First-principles data

compound	case	method	remark	thermochemical threshold at 0 K [eV]
NH₂⁻ formation from gaseous ZnCl(NH₂) by electron-induced ion-pair dissociation, leaving ZnCl⁺	-	ωB97M-V//ωB97X-D3(BJ)	not checked against measurements	11.71
the gas-phase dissociative ionization e⁻ + Zr(SMe)4 → Zr(SMe)3 + SMe⁺ + 2 e⁻	-	PBE0-D3(BJ)//ωB97X-D3(BJ)	not checked against measurements	12.74
gas-phase dissociative ionization e⁻ + SnCl3(NHMe) → SnCl2(NHMe) + Cl⁺ + 2 e⁻	-	ωB97M-V//ωB97X-D3(BJ)	not checked against measurements	16.54
gas-phase dissociative ionization e⁻ + Ti(NMe2)(OH) → Ti(NMe2)⁺ + OH + 2 e⁻	-	B2GP-PLYP-D3(BJ)//ωB97X-D3(BJ)	not checked against measurements; an electronic state is unsure	11.20
gas-phase dissociative ionization e⁻ + Ta(NtBu)F → Ta(NtBu) + F⁺ + 2 e⁻	-	PBE0-D3(BJ)//ωB97X-D3(BJ)	not checked against measurements	23.55
the gas-phase dissociative electron attachment e⁻ + CoCl(OH) → Co(OH) + Cl⁻	-	B2GP-PLYP-D3(BJ)//ωB97X-D3(BJ)	not checked against measurements	1.11
electron-attachment-induced fragmentation of vapor-phase PO₂F into PO₂⁻ and neutral F	-	r2SCAN-D4//ωB97X-D3(BJ)	not checked against measurements	1.92
gas-phase dissociative electron attachment e⁻ + SiMe2(NMe2) → SiMe(NMe2) + CH3⁻	-	r2SCAN-D4//ωB97X-D3(BJ)	not checked against measurements	2.24
gas-phase dissociative electron attachment e⁻ + ZrCl4(NCMe) → ZrCl3(NCMe) + Cl⁻	NCMe: acetonitrile	ωB97M-V//ωB97X-D3(BJ)	not checked against measurements	1.05
the gas-phase dissociative ionization e⁻ + SnCl4 → SnCl3 + Cl⁺ + 2 e⁻	-	r2SCAN-D4//ωB97X-D3(BJ)	not checked against measurements	16.49
the gas-phase dissociative ionization e⁻ + GeMe2(tBu) → GeMe2 + tBu⁺ + 2 e⁻	-	B2GP-PLYP-D3(BJ)//ωB97X-D3(BJ)	not checked against measurements; a structure keeps a stray imaginary mode	8.48
gas-phase dissociative ionization e⁻ + 1,3,5-C6H3F3 → C6H3F2⁺ (SMILES Fc1c[c]cc(F)c1) + F + 2 e⁻	parent molecule: 1,3,5-trifluorobenzene	CCSD(T)//ωB97X-D3(BJ)	-	14.33
the gas-phase dissociative electron attachment e⁻ + SnFBr2 → SnBr2 + F⁻	-	B2GP-PLYP-D3(BJ)//ωB97X-D3(BJ)	not checked against measurements	-0.47
gas-phase dissociative electron attachment e⁻ + Ta(NtBu)(NEt2)2 → Ta(NtBu)(NEt2) + NEt2⁻	-	ωB97M-V//ωB97X-D3(BJ)	not checked against measurements	3.30
gas-phase ion-pair formation e⁻ + RuCpMe(CO) → RuCpMe⁻ + CO⁺ + e⁻	-	ωB97M-V//ωB97X-D3(BJ)	not checked against measurements; a ground state's spin is unsure	15.59
the gas-phase dissociative ionization e⁻ + IrF(CO)3 → IrF(CO)2⁺ + CO + 2 e⁻	-	ωB97M-V//ωB97X-D3(BJ)	not checked against measurements	10.80